At the transition-state theory on r2SCAN+rVV10 level, the reaction [C4H10O3P]H* + HfCl4 → [C4H10O3P]HfCl3* + HCl at a full inhibitor layer of butylphosphonic acid (bound by BuPO3H2 → PC4H10O3* + ½ H2; 5.7 per nm²), less one molecule per cell, on pristine Ru(0001) (1.57 nm² supercell, gas pressure 10 Pa) (remark: not checked against measurements; from a constrained structure, not a true saddle; the reference layer relaxed to a lower form; the top may be a constrained point on the way into the layer; with estimated vibrations) shows a common logarithm of the net per-site reaction rate in s⁻¹ at 150 °C, competition from other reactions ignored of -12.7, a common logarithm of the net per-site reaction rate in s⁻¹ at 250 °C, competition from other reactions ignored of -10.2 and a common logarithm of the net per-site reaction rate in s⁻¹ at 350 °C, competition from other reactions ignored of -8.5. At the r²SCAN level, a Sn substitutional on N (Sn(N)) in N1 Ti2 (P42/mnm, #136) (remark: not checked against measurements) shows a heat of solution of tin (references: bulk Sn, N2) of 9.63 eV. According to r²SCAN, an O atom (bonded to 1 In, 1 Ga and 1 Zn; 3.42 Å from the defect) at an O vacancy holding one H (charge +1; as H on metal; the missing O was bonded to 2 In, 1 Ga and 1 Zn; nearest metals Ga at 2.0 Å, In at 2.0 Å, In at 2.5 Å, Zn at 2.8 Å and Zn at 3.5 Å) in a-InGaZnO4 (low density, 4.75 g/cc) (remark: not checked against measurements; a learned potential made the glass; without the cell's charged background, about 0.2 eV higher per unit of positive charge; with the core hole its sign may differ) has an initial-state contribution to the O 1s binding energy shift from the average over O atoms in the defect-free film of -0.24 eV and a change in the atom's initial-state O 1s binding energy on introducing the defect of 0.12 eV. At the r2SCAN-D4//ωB97X-D3(BJ) level, gaseous Ni(acac)Cl (acac: acetylacetonate) (remark: the singlet is spin-contaminated, so the true gap may be twice this) shows a spin-state splitting (singlet minus triplet) of 34.6 kJ/mol. According to harmonic transition-state theory on RPBE//rev-vdW-DF2, the reaction Ir(MeCp)(cod)* → Ir(cod)* + (MeCp)* on Ir(211) (cod: 1,5-cyclooctadiene) has a log10 of the forward rate constant in s⁻¹ at 200 °C of 10.1, a log10 of the forward rate constant in s⁻¹ at 300 °C of 10.6, a log10 of the forward rate constant in s⁻¹ at 400 °C of 10.9, a log10 of the reverse rate constant in s⁻¹ at 300 °C, per site at unit coverages of -8.8 and a base-10 logarithm of the reactive sticking coefficient at 300 °C of 0.0. According to HSE06-D3//r2SCAN+rVV10, SiH(NMe2)3 adsorbed on bare β-Ga2O3(010) (coverage 0.73 per nm², reacted: split into SiC4H12N2 (on Ga and O), H (on Ga) and C2H6N (on Ga), 1 Si-H and 1 Si-N bonds opened) (remark: not checked against measurements; the surface is metastable, as it has a lower form; other products may be lower) has an energy of reactive adsorption from the gas phase, negative for exothermic adsorption of -3.85 eV. According to B3LYP-D4/C-PCM with no outer waters, [Pb(OH)(H2O)4]⁺ dissolved in water (roughly square pyramidal, singlet) has an O–H distance for the bond involving the most positive hydrogen atom of 0.971 Å, a zero-point energy correction of 276.2 kJ/mol and a coordination number of lead of 5. According to transition-state theory on HSE06-D3(BJ)//r2SCAN+rVV10, the reaction C2H2N3* + H2 → triazole + H* at a full inhibitor layer of 1,2,4-triazole (bound by triazole + OH* → C2H2N3* + H2O; 3.4 per nm²) on amorphous SiO2 with 4.1 OH per 100 Å² of surface (1.45 nm² supercell, gas pressure 10 Pa) (remark: r2SCAN+rVV10 missed its lab check on layers' densities and losses; one patch of a glass that a learned potential made; the loss may only thin the layer; the slab has a lower form) has a common logarithm of the net per-site reaction rate in s⁻¹ at 150 °C, competition from other reactions ignored of -13.0, a common logarithm of the net per-site reaction rate in s⁻¹ at 250 °C, competition from other reactions ignored of -10.1, a common logarithm of the net per-site reaction rate in s⁻¹ at 350 °C, competition from other reactions ignored of -8.1 and a common logarithm of the net per-site reaction rate in s⁻¹ at 450 °C, competition from other reactions ignored of -6.6.